DFT results

## amorphous In-Ga oxide (In:Ga = 1:2), O atom (bonded to 3 In; 1.45 Å from the defect) at interstitial H (charge -1; as a hydroxyl; nearest metals In at 2.5 Å, In at 2.5 Å, Ga at 2.5 Å, Ga at 2.6 Å and In at 2.6 Å)
LAK on r2SCAN geometries results
remark: such values missed their lab check; a learned potential made the glass; metals trap two of the electrons, and in HSE06 such forms are almost never as stable as charge +1
¹⁷O QCC (C_Q): 3.53 MHz